DFT results

## Ho(10-10) [P6_3/mmc]/WC(11-20) [P-6m2] interface, coincidence cell 4
r2SCAN+rVV10 results
interface separation energy: 3.72 J/m2
minimum distance across the interface d_min: 2.18 Å
contact potential difference V_CPD: -1.32 eV

## BaSnO3(110) [Pm-3m] covered by Rb2O(110) [Fm-3m], coincidence cell 3
r2SCAN+rVV10 with HSE06 band edges results
valence band lineup (Rb2O measured from BaSnO3): 2.21 eV
conduction band lineup (Rb2O measured from BaSnO3): 2.38 eV

## K(110) [Im-3m]/Ra(110) [Im-3m] interface
r2SCAN+rVV10 results
interface separation energy: 0.391 J/m2
minimum distance across the interface d_min: 4.65 Å
contact potential difference V_CPD: 0.112 eV

## Rb2HgO2(001) [I4/mmm]/CaSe(100) [Fm-3m] interface
r2SCAN+rVV10 results
interface separation energy: 0.494 J/m2
minimum distance across the interface d_min: 2.64 Å
interfacial dipole shift: -3.75 eV

## Cmcm ZrGe2(001) on Cm B4C(010)
r2SCAN+rVV10 results
minimum distance across the interface d_min: 1.97 Å
interfacial dipole shift: 0.0155 eV

## LaMg3(100) [Fm-3m]/CaGeN2(001) [I-42d] interface
r2SCAN+rVV10 results
minimum distance across the interface d_min: 2.12 Å
interfacial dipole shift: 0.212 eV

## MgF2(110) [P4_2/mnm] covered by BN(110) [F-43m], coincidence cell 2
r2SCAN+rVV10 with HSE06 band edges results
valence band lineup (BN measured from MgF2): 3.73 eV
conduction band lineup (BN measured from MgF2): -0.109 eV

## P213 RuSi(100) on I-42m Ag2BaGeS4(001)
r2SCAN+rVV10 results
interface separation energy: 1.36 J/m2
minimum distance across the interface d_min: 2.33 Å
interfacial dipole shift: 0.0141 eV

## CaV on amorphous ZrO2
r2SCAN with HSE06 band edges results
remark: a learned potential made the glass; doubtful
barrier height ΦBp: 4.38 eV

## TbMg(111) [Pm-3m]/HfO2(111) [Fm-3m] interface
r2SCAN+rVV10 results
remark: this method failed a lab check: work of separation
interface separation energy: 1.25 J/m2

## C(110) [Fd-3m] covered by ZnTe(110) [F-43m]
r2SCAN+rVV10 with HSE06 band edges results
valence band lineup (ZnTe measured from C): 0.192 eV
conduction band lineup (ZnTe measured from C): -3.08 eV

## ScAuSn(110) [F-43m] covered by Mg2Si(110) [Fm-3m]
r2SCAN+rVV10 with HSE06 band edges results
valence band lineup (Mg2Si measured from ScAuSn): -0.807 eV
conduction band lineup (Mg2Si measured from ScAuSn): -0.425 eV

## Ag(111) [Fm-3m]/Y6WO12(10-11) [R-3] interface
r2SCAN+rVV10 results
remark: this method failed a lab check: work of separation
interface separation energy: 1.05 J/m2

## P42/mnm TiO2(110) on P-6m2 GaSe(0001)
r2SCAN+rVV10 with HSE06 band edges results
valence band lineup (TiO2 measured from GaSe): -2.39 eV
conduction band lineup (TiO2 measured from GaSe): -0.792 eV

## ZrS2(0001) [P-3m1]/Cu2CdSnTe4(001) [I-42m] interface
r2SCAN+rVV10 results
interface separation energy: 0.332 J/m2
minimum distance across the interface d_min: 2.28 Å
interfacial dipole shift: 0.733 eV

## Ca2SiO4(100) [Pnma] covered by K2SnCl6(110) [Fm-3m]
r2SCAN+rVV10 with HSE06 band edges results
valence band lineup (K2SnCl6 measured from Ca2SiO4): -1.11 eV
conduction band lineup (K2SnCl6 measured from Ca2SiO4): -3.35 eV